Calculated properties

gas-phase dissociative electron attachment e⁻ + Y(vinyl)3 → Y(vinyl)2 + C2H3⁻ by r2SCAN-D4//ωB97X-D3(BJ) (remark: not checked against measurements) -> thermochemical threshold energy at 0 K 2.83 eV